Calculated properties

formula	system	method	remark	E_f per adsorbate at 7.4 nm⁻² (average, referenced to H2(g)) [eV]
C49-TiSi2(021) slab (bulk axes a < c < b) with a layer of H adatoms on its Si-terminated surface	supercell area of 1.36 nm²	r2SCAN+rVV10//rev-vdW-DF2	not checked against measurements; lies above a mixture of thinner and denser layers in rev-vdW-DF2	-0.31